Computed values

Crystal	Space group	Theory	Atomic volume [Å^3/atom]
PdRhZn2	#123	r²SCAN	13.5
La3NPt	#62	r²SCAN	24.8
KO5PaTi	#15	r²SCAN	16.8
CoCuLa3	#2	r²SCAN	27.2
Ba2SnZn	#225	r²SCAN	36.7
CoGaRhS4	#91	r²SCAN	17.0
Na2MnO2	C2/c	r²SCAN+U	13.3
OSeSrZn	#36	r²SCAN	21.0
CsPu(PO4)2	P-3	r²SCAN	17.4
P5SeY6	#12	r²SCAN	23.1
FeNb4S8	#12	r²SCAN+rVV10	17.9
Sc3Nb3Ru10B4	Amm2	r²SCAN	13.5
CaGePd	#187	r²SCAN	20.9
OsBr5Cl	P-1	r²SCAN+rVV10	29.3
GeI4V	#12	r²SCAN+U+rVV10	34.2
GePb4Te5	#79	r²SCAN+rVV10	32.9